First-principles data

formula; symmetry; theory; remark; mixing energy relative to GeSe2 and GeS2 in the I-42d structure [meV atom⁻¹]
Ge2SeS3; C2; DFT (PBE); doubtful: it includes the strain energy of another functional's geometry; 1.997